DFT results

* beryllium at the coincidence interface joining Cu(111) to bcc Ta(110), one solute atom per 0.78 nm², with Ta strained 3.1% and -2.7% to fit a 14:10 surface-cell match at 10.2° rotation: r2SCAN (remark: not checked against measurements; an idealized interface, with no sites tried inside the Ta; the conductor would break within itself first) solute energy on the Ta cleavage surface minus that on a substitutional site in bulk Cu (negative means segregation) 0.60 eV